When orthorhombic Yb3Sn5 (Cmcm, orthorhombic) is calculated with r2SCAN meta-GGA, the permittivity at 633 nm (ε1) is -5.2 and the permittivity at 633 nm (ε2) is 29.